DFT results

Compound & Symmetry & Theory & Mean atomic volume [Å^3/atom] \\
\hline
Sc$_2$InN$_3$ & I4/mmm, tetragonal & PET-OMAD-S (machine-learned potential) & 11.6 \\